At the PBEsol+U level, the (001) facet of tetragonal dirubidium chromium tetrachloride (Rb2CrCl4) in I4/mmm (7.9 Å thick) (remark: doubtful: it includes the strain energy of another functional's geometry) shows a specific surface energy of 0.09 J m⁻².